| Compound | System | Functional | Ru kinetic energy perpendicular to the surface at 153.13 fs [eV] | Ru kinetic energy perpendicular to the surface at 203.77 fs [eV] |
|---|---|---|---|---|
| adsorbate-free RuAl(110) | recoil ejection of Ru from the surface, kick along the outward normal to the Ru atom, which has 4 Ru-Ru and 6 Ru-Al bonds to the surface and is outermost, 1.00 nm² cell at 0 K, one trajectory after a recoil of 7.863 eV | r²SCAN molecular dynamics | 0.63 | 0.38 |